Computed values

Crystal  System  Theory  Remark  Quadrupole coupling C_Q of ¹⁷O [MHz]
low-density a-InGaZnO4 (ρ = 5.53 g/cm³)  O atom (bonded to 1 In, 2 Ga and 1 Zn at 1.87 to 2.59 Å), defect-free, melt-quenched sample 8  HSE06 on r2SCAN geometries  such values missed their lab check; a learned potential made the glass  4.20